DFT results

Compound	Case	Theory	Remark	¹¹⁵In quadrupolar coupling constant C_Q [MHz]
non-crystalline InGaZnO4	In atom (bonded to 6 O; 3.92 Å from the defect) at an O vacancy (charge +2; the missing O was bonded to 2 Ga and 1 Zn; nearest metals Zn at 2.1 Å, Ga at 2.4 Å, Zn at 2.9 Å, Ga at 2.9 Å and In at 3.1 Å)	HSE06 on r2SCAN geometries	such values missed their lab check, which had only other elements; a learned potential made the glass	177
amorphous In2O3	In atom (bonded to 6 O; 3.72 Å from the defect) at an O vacancy with one H 2.6 Å away (charge -1; as H on metal; the missing O was bonded to 4 In; the metals nearest to the vacant site are In at 1.8 Å, In at 2.1 Å, In at 2.3 Å, In at 3.0 Å and In at 3.9 Å)	HSE06 on r2SCAN geometries	such values missed their lab check, which had only other elements; a learned potential made the glass; it may ionize in a larger cell; metals trap two of the electrons, and in HSE06 such forms are almost never as stable as charge +1	213
amorphous InGaZnO_x (In/Ga/Zn molar ratio 10/1/1)	In atom (bonded to 5 O; 3.32 Å from the defect) at interstitial H (charge -1; as H on metal; nearest metals Ga at 1.6 Å, In at 2.9 Å, In at 3.1 Å, Zn at 3.2 Å and In at 3.3 Å)	LAK on r2SCAN geometries	such values missed their lab check, which had only other elements; a learned potential made the glass; the structure isn't a minimum in HSE06; usually not the lowest form at this charge	298
amorphous In-Zn oxide (In:Zn = 2:1)	In atom (bonded to 6 O; 3.53 Å from the defect) at interstitial H (charge -1; as a hydroxyl; nearest metals In at 2.4 Å, In at 2.7 Å, In at 2.7 Å, In at 2.8 Å and Zn at 2.8 Å)	LAK on r2SCAN geometries	such values missed their lab check, which had only other elements; a learned potential made the glass; the structure isn't a minimum in HSE06; it may ionize in a larger cell; metals trap two of the electrons, and in HSE06 such forms are almost never as stable as charge +1	299